| compound | case | theory | remark | O K-edge absorption cross section at the 1st of 4 peaks [Mb] | peak absorption cross section at the oxygen K edge (2nd peak out of 4) [Mb] | σ_peak (O K-edge XAS, peak 3 of 4) [Mb] | O K-edge NEXAFS peak height (absolute cross section, 4th of 4 peaks) [Mb] |
|---|---|---|---|---|---|---|---|
| low-density amorphous structure of InGaZnO4 at 4.75 grams per cubic centimetre | O atom (neighbours Zn at 1.92 Å (which has 4 O), In at 2.09 Å (4 O), In at 2.45 Å (6 O), In at 2.48 Å (5 O); 2.73 Å from the defect) at an O vacancy (charge +2; the missing O was bonded to 2 In and 1 Zn; nearest metals In at 2.2 Å, Zn at 2.3 Å, In at 2.4 Å, Ga at 3.2 Å and In at 3.5 Å), 1 eV broadening, energy scale calibrated to ZnO's measured peak | LAK with a full core hole on r2SCAN geometries | not checked against measurements; a learned potential made the glass; includes a lasting rearrangement of the glass | 0.38 | 0.91 | 0.68 | 0.41 |